[GFN1-xTB (tight binding)] Ga6PAs5 (space group P3m1, trigonal) (remark: without LO-TO splitting): highest zone-center phonon frequency = 316 cm⁻¹
[PBEsol] Ru2GeSi (space group P4/mmm, tetragonal) (remark: without LO-TO splitting): highest zone-center phonon frequency = 404 cm⁻¹
[r2SCAN] D022 tantalum trialuminide (remark: without LO-TO splitting): highest zone-center phonon frequency = 369 cm⁻¹
[MACE-MPA-0 (machine-learned potential)] Hf2TaTiO8 (space group Pm, monoclinic) (remark: without LO-TO splitting): highest zone-center phonon frequency = 669 cm⁻¹